Computed values

crystal & space group & system & method & remark & result \\
\hline
gaseous (tert-butyl)arsine (AsH2(tBu)) & - & As atom (bonded to 2 H and C), single molecule in vacuum & r²SCAN+rVV10 & - & As–H bond length 1.52 Å; As–C bond length 2.01 Å \\
Sr-doped antipolar orthorhombic Pbca HfO$_{2}$ with 3.12% Sr on the cation sites and 1.56% charge-compensating O vacancies on the O sites & - & -3% biaxial strain relative to the polar phase's (001) plane, lowest-energy orientation for this phase, one Hf$_{31}$SrO$_{63}$ SQS cell & DFT-LDA & not checked against measurements & shortest pseudocubic lattice parameter 4.833 Å; b$_{pc}$ (a$_{pc}$ ≤ b$_{pc}$ ≤ c$_{pc}$) 5.037 Å; pseudocubic long-axis length 5.237 Å \\
ferroelectric orthorhombic ZrO$_{2}$ & - & Pd$_\text{Zr}$ & HSE06 hybrid DFT & less sure for a partly filled d or f shell; the host's gap may be too narrow & transition level ε(3−/4−) measured from the VBM 4.20 eV; transition level ε(3−/4−) measured down from the CBM 1.33 eV \\
bare Co(0001) surface & - & surface Co atom (bonded to 9 Co, and to Si and Cl of the adsorbate; 0.1 Å above the adsorbate-free surface's top heavy atom) beside reacted SiHCl3 (split into Cl2Si (on Co), H (on Co) and Cl (on Co)), surface concentration Γ = 1.19 nm⁻² & PBEsol ΔSCF on r²SCAN+rVV10 geometries & its lab check passed, but had no case like this; other products may be lower; about the mean of a spin-split line & ΔE$_{B}$(Co 2p3/2) relative to the substrate line -0.17 eV \\
tetragonal CuAl$_{2}$ & I4/mcm & Cl$_\text{i}$ & r2SCAN meta-GGA & not checked against measurements & formation energy relative to the most stable Cl site in the extreme Cu-rich limit, where a native defect has zero formation energy 0.45 eV; formation energy relative to the most stable Cl site in the extreme Al-rich limit, where a native defect has zero formation energy 0.00 eV; formation energy relative to the most stable Cl site, at the midpoint of the chemical potential range 0.22 eV \\
wurtzite BeO & - & Zn$_\text{Be}$, defect charge q = 0, n$_{def}$ = 1 × 10^20 cm^-3, orientation-averaged & PBEsol (partly with r²SCAN force constants) + T-matrix and Boltzmann transport & the same calculation in r2SCAN missed its lab check & phononic thermal conductivity k$_{ph}$ at 200 K 233 W m-1 K-1; phononic thermal conductivity k$_{ph}$ at 400 K 145 W m-1 K-1; phononic thermal conductivity k$_{ph}$ at 600 K 102 W m-1 K-1 \\
tetragonal (P42/nmc) ZrO2 with Y on 12.5% of the cation sites and Ta on 12.5% of the cation sites & - & stress-free, one quasi-random Zr24Y4Ta4O64 cell & HSE06 hybrid DFT & not checked against measurements & calculated band gap (counting any defect levels) 5.4 eV \\
a-InZnO (In:Zn = 1:1) & - & In atom (neighbours O at 2.10, 2.18, 2.18, 2.19, 2.27 and 2.42 Å; nearest metal In at 3.23 Å; 3.53 Å from the defect) at an O vacancy (charge +2; the missing O was bonded to 3 In and 1 Zn; nearest metals In at 2.1 Å, Zn at 2.5 Å, In at 2.6 Å, In at 2.6 Å and In at 3.5 Å) & HSE06 ΔSCF on r²SCAN geometries & not checked against measurements; a learned potential made the glass; includes a lasting rearrangement of the glass; without the cell's charged background, about 0.2 eV higher per unit of positive charge & In 3d chemical shift in binding energy, referenced to the average of all In sites in the defect-free film -0.34 eV \\
a free-standing (111) film of 5 cation layers cut from polar orthorhombic (Pca21) HfO2 & - & polar axis c, with 1 × (O replaced by N on the positive face and O replaced by F on the negative face) per 45 Å² cell & r²SCAN+rVV10 & not checked against measurements & cation layer 1–2 spacing (numbering from the +P face) 2.899 Å; cation layer 2–3 spacing (numbering from the +P face) 2.946 Å; cation layer 3–4 spacing (numbering from the +P face) 2.944 Å; cation layer 4–5 spacing (numbering from the +P face) 2.928 Å \\
interstitial hydrogen near the 4H-SiC(1$\bar{1}$00)/SiO$_{2}$ interface & - & depth of 5.6 Å in amorphous SiO$_{2}$ from interface 2, 1 O neighbor(s) in charge state +1, 1 Si neighbor(s) in charge state -1 & HSE06 hybrid DFT & one site in one model; the H stays a proton, with its electrons on the stack's own atoms; this method missed its lab check & isotropic hyperfine coupling constant A$_{iso}$ of the 29Si nucleus with the most spin density, charge state 0 -1306.2 MHz \\
monoanion [In(C$_{10}$H$_{12}$N$_{2}$O$_{8}$)(H$_{2}$O)$_{2}$]⁻ in water solution & - & dodecahedral, singlet, ligand bound by 2 amine N and 4 carboxyl O; ligand, in any protonation state: ethylenediaminetetraacetate & B3LYP-D4/C-PCM with no outer waters & - & length of the shortest bond between In and a carboxyl O of the ligand 2.213 Å; length of the longest indium–carboxyl oxygen bond 2.232 Å; distance from the In center to the coordinated amine nitrogen 2.460 Å; minimum In–O(H2O) bond distance 2.451 Å; greatest indium–oxygen bond length to an aqua ligand 2.457 Å \\
Sn-doped tetragonal ZrO$_{2}$ (P42/nmc) with 6.25% of the cation sites substituted & - & unstressed, disorder represented by a single Zr$_{30}$Sn$_{2}$O$_{64}$ quasirandom cell & DFT-LDA & not checked against measurements & calculated band gap (counting any defect levels) 4.0 eV \\